{"formula": "hexagonal CaAg2Al3", "sg": "P6/mmm", "case": "(30-31) slab", "xc": "DFT-r2SCAN", "surface formation energy [J/m2]": 1.10}
{"formula": "monoclinic AgCdInSe3", "sg": "Cm", "case": "(001) slab", "xc": "r2SCAN+rVV10", "surface formation energy [J/m2]": 0.50}
{"formula": "trigonal Sc2TeS2", "sg": "P-3m1", "case": "(0001) slab", "xc": "r2SCAN+rVV10", "surface formation energy [J/m2]": 0.41}
{"formula": "orthorhombic Rb2HfS4", "sg": "Pbca", "case": "(110) slab", "xc": "r2SCAN+rVV10", "surface formation energy [J/m2]": 0.47}
{"formula": "tetragonal TlS", "sg": "I4/mcm", "case": "(301) surface", "xc": "r2SCAN+rVV10", "surface formation energy [J/m2]": 0.41}
{"formula": "orthorhombic Rb2GeP2", "sg": "Ibam", "case": "(110) slab", "xc": "r2SCAN+rVV10", "surface formation energy [J/m2]": 0.30}
{"formula": "hexagonal Ba3In", "sg": "P63/m", "case": "(11-20) slab", "xc": "DFT-r2SCAN", "surface formation energy [J/m2]": 0.44}
{"formula": "tetragonal Ba3Sn2", "sg": "P4/mbm", "case": "(201) slab", "xc": "r2SCAN+rVV10", "surface formation energy [J/m2]": 0.57}
{"formula": "orthorhombic Ru2Si", "sg": "Pnma", "case": "(210) slab", "xc": "DFT (LDA)", "surface formation energy [J/m2]": 2.57}
{"formula": "Ta4Co2N", "sg": "Fd-3m", "case": "(100) surface", "xc": "DFT-r2SCAN", "surface formation energy [J/m2]": 3.24}
{"formula": "orthorhombic NbNiSi", "sg": "Pnma", "case": "(210) slab, spin polarisation off", "xc": "DFT-r2SCAN", "surface formation energy [J/m2]": 2.35}
{"formula": "trigonal Sc2TeO6", "sg": "P321", "case": "(01-11) slab", "xc": "DFT-r2SCAN", "surface formation energy [J/m2]": 1.38}
{"formula": "Ta2Be3Zn", "sg": "R-3m", "case": "(11-20) surface", "xc": "r2SCAN+rVV10", "surface formation energy [J/m2]": 2.97}
{"formula": "cubic SrAuGa", "sg": "P213", "case": "(110) slab", "xc": "DFT-r2SCAN", "surface formation energy [J/m2]": 0.85}
{"formula": "tetragonal Zr2CoAl8", "sg": "P4/mmm", "case": "(001) slab, spin polarisation off", "xc": "DFT-r2SCAN", "surface formation energy [J/m2]": 1.65}
{"formula": "half-Heusler MgPdSb", "sg": "F-43m", "case": "(311) slab", "xc": "DFT-r2SCAN", "surface formation energy [J/m2]": 1.04}
{"formula": "hexagonal Ba3SrNb2O9", "sg": "P63/m", "case": "(10-11) slab", "xc": "DFT-r2SCAN", "remark": "perhaps lowered by a distortion", "surface formation energy [J/m2]": 0.99}
{"formula": "perovskite CaHfS3", "case": "(001) slab", "xc": "r2SCAN+rVV10", "surface formation energy [J/m2]": 0.89}
{"formula": "Ag2GeTeS2", "sg": "Imm2", "case": "(100) surface", "xc": "DFT-r2SCAN", "surface formation energy [J/m2]": 0.29}
{"formula": "monoclinic Ni3RhSi4", "sg": "Pm", "case": "(011) slab, spin polarisation off", "xc": "DFT-r2SCAN", "surface formation energy [J/m2]": 1.68}
{"formula": "ceria (CeO2)", "case": "(110) slab", "xc": "DFT-r2SCAN", "surface formation energy [J/m2]": 1.09, "experimental value": "CeO2 (Fm-3m): mean surface energy = 0.86 J/m² (surface enthalpy, hydrated surface, averaged over facets, calorimetry on nanoparticles)"}
{"formula": "hexagonal ZrFe6Ge6", "sg": "P6/mmm", "case": "(10-10) slab", "xc": "DFT-r2SCAN", "surface formation energy [J/m2]": 1.49}
{"formula": "orthorhombic ordered MgSe0.8S0.2", "sg": "Immm", "case": "(103) slab", "xc": "DFT-r2SCAN", "surface formation energy [J/m2]": 0.51}
{"formula": "Cu5Sn", "sg": "C2/m", "case": "(11-2) surface", "xc": "DFT-r2SCAN", "surface formation energy [J/m2]": 1.08}